zinc blende gallium(III) antimonide, F_i migration, path: the lowest for long-range travel, charge -1 by r2SCAN meta-GGA (remark: not checked against measurements) => migration barrier at a hydrostatic volume change of -1.5% 0.677 eV, migration barrier at a hydrostatic volume change of +1.5% 0.668 eV, migration barrier at -2% biaxial strain in the (001) plane in the most favourable orientation 0.650 eV, migration barrier at -1% strain under uniaxial stress along [110] in the most favourable orientation 0.655 eV, migration barrier at +1% strain under uniaxial stress along [110] in the most favourable orientation 0.620 eV
In-Zn-O in the amorphous phase (In:Zn at. ratio 1:2), O atom (bonded to 1 In and 3 Zn; 3.25 Å from the defect) at interstitial H (charge +1; as a hydroxyl; nearest metals Zn at 2.3 Å, Zn at 2.4 Å, Zn at 2.6 Å, Zn at 2.6 Å and Zn at 2.6 Å) by r2SCAN meta-GGA (remark: such values missed their lab check; a learned potential made the glass; the sign means little, as η is near 1) => quadrupole coupling C_Q of ¹⁷O 1.32 MHz, field-gradient asymmetry η 0.98
β-trisilicon tetranitride [P63/m], Si_N-Hf_Si associate, charge -2, spin 1/2, on the N site with 3 Si at a mean 1.74 Å, about C1 symmetry, nucleus: Si with 3 N at 1.75 to 1.87 Å and 1 Si at 2.46 Å, 2.46 Å from the atom with the most spin by DD-PBE0 on HSE06 geometries (remark: the isotropic part lacks core polarization) => isotropic ²⁹Si hyperfine coupling a 8.57 MHz, axial ²⁹Si hyperfine coupling b (A∥ = a + 2b) -0.95 MHz
amorphous In-Ga oxide (In:Ga = 1:2), Ga atom (bonded to 5 O; 3.53 Å from the defect) at interstitial H (charge +1; as a hydroxyl; nearest metals Ga at 2.4 Å, In at 2.6 Å, Ga at 3.1 Å, Ga at 3.2 Å and In at 3.2 Å) by r2SCAN meta-GGA (remark: such values missed their lab check; a learned potential made the glass; includes a lasting rearrangement of the glass) => quadrupole coupling C_Q of ⁷¹Ga -10.9 MHz, field-gradient asymmetry η 0.28